crystal & symmetry & system & theory & result \\
\hline
Ta2Ir5RuGe4 & I4/mmm & - & MACE-MPA-0 (machine-learned potential) & elastic stiffness constant C$_{44}$ 62.07 GPa; Poisson's ratio from the Hill-averaged bulk and shear moduli 0.380; speed of sound (longitudinal, polycrystalline) 4.776 km s⁻¹; polycrystalline shear wave velocity 2.100 km s⁻¹; Debye characteristic temperature from elastic data 287.5 K \\
InAl$_5$As$_4$Sb$_2$ & P3m1 & - & DFT (PBEsol) & elastic stiffness constant C$_{44}$ 24.40 GPa; Poisson's ratio from the Hill-averaged bulk and shear moduli 0.293; Vickers hardness (empirical model) 4.379 GPa; speed of sound (longitudinal, polycrystalline) 4.819 km s⁻¹; polycrystalline shear wave velocity 2.608 km s⁻¹; Debye characteristic temperature from elastic data 293.5 K \\
Pd-Cu compound Pd$_2$Cu$_3$ & I4/mmm & - & PET-MAD-S 1.6 (machine-learned potential) & elastic stiffness constant C$_{44}$ 100.1 GPa; Poisson's ratio from the Hill-averaged bulk and shear moduli 0.376 \\
Au-Ag compound AuAg & I4$_1$/amd & initial structure Fddd & PET-OMat-S (machine-learned potential) & elastic stiffness constant C$_{44}$ 33.82 GPa; relative energy vs. the I41/amd polymorph 0.000 meV/atom; Poisson's ratio from the Hill-averaged bulk and shear moduli 0.401; speed of sound (longitudinal, polycrystalline) 3.172 km s⁻¹; polycrystalline shear wave velocity 1.288 km s⁻¹; Debye characteristic temperature from elastic data 166.1 K \\